[r2SCAN+rVV10//rev-vdW-DF2] surface reaction CH3C(CH2)O_ads → CH3C(CH)O_ads + H_ads on single-crystal Ru(0001) (remark: not checked against measurements): reaction energy (each species adsorbed separately) = -0.34 eV
[optB88-vdW//rev-vdW-DF2] surface reaction CHCCH_ads → CHCC_ads + H_ads on single-crystal Mo(111) (remark: not checked against measurements): reaction energy (each species adsorbed separately) = -0.22 eV
[r2SCAN+rVV10] amorphous SiO2 with 4.1 OH per nm², reaction O-H* + HfI4 → O-HfI3* + HI at a full inhibitor layer of acetic acid (bound by AcOH + OH* → C2H3O2* + H2O; 3.4 per nm²), 1.45 nm² cell (remark: not checked against measurements; one patch of a glass that a learned potential made; the slab has a lower form): reaction energy (from the separated reactants to the adsorbed products) = -1.05 eV, reaction energy (from the separated reactants to the separated products) = -0.60 eV